Calculated properties

Within optB88-vdW, orthorhombic Fe2PdPtNi4B4 (No. 38) (remark: doubtful: it includes the strain energy of another functional's geometry) is found to have a ΔE_f of -0.11 eV atom⁻¹.
ZrCo4Cu (F-43m) was studied in LDA (remark: doubtful: it includes the strain energy of another functional's geometry), where its ΔE_f equals -0.19 eV atom⁻¹.
Zr6MnIn2 (P-62m) was studied in HSE06, where its ΔE_f equals -0.04 eV atom⁻¹.
Within r²SCAN, tetragonal ordered ZrTa0.5Nb0.5Ge (No. 115) is found to have a ΔE_f of -0.74 eV atom⁻¹.
rhombohedral Sc2In2Ga3N7 (No. 160) was studied in GGA-PBEsol, where its ΔE_f equals -0.56 eV atom⁻¹.
Within PET-OMAD-S (machine-learned potential), triclinic Ag2GaBSeS3 (No. 1) is found to have a ΔE_f of -0.37 eV atom⁻¹.
monoclinic CsRbLi4Br6 (No. 12) was studied in TPSS (remark: doubtful: it includes the strain energy of another functional's geometry), where its ΔE_f equals -1.72 eV atom⁻¹.
Within LDA, CsNa2P (R-3m) is found to have a ΔE_f of -0.35 eV atom⁻¹.
Within r²SCAN, tetragonal ordered HgS0.25Se0.5Te0.25 (No. 121) is found to have a ΔE_f of -0.23 eV atom⁻¹.
Within r²SCAN, monoclinic Sr2PbSnO6 (No. 14) is found to have a ΔE_f of -2.20 eV atom⁻¹.
Ti6Al2C (P-62m) was studied in r2SCAN+SOC, where its ΔE_f equals -0.42 eV atom⁻¹.
Within r²SCAN, tetragonal Zr2WIn (No. 123) is found to have a ΔE_f of -0.19 eV atom⁻¹.
tetragonal CsMgH2F (No. 123) was studied in PET-MAD-S 1.6+D3(BJ) (machine-learned potential), where its ΔE_f equals -1.36 eV atom⁻¹.
Ag2ZnSiSe2S2 (C2) was studied in HSE06, where its ΔE_f equals -0.56 eV atom⁻¹.
Within PET-OMat-S (machine-learned potential), Ti3MoCu2 (P-3m1) is found to have a ΔE_f of -0.10 eV atom⁻¹.
monoclinic Li3TaSe3S (No. 8) was studied in N12, where its ΔE_f equals -0.92 eV atom⁻¹.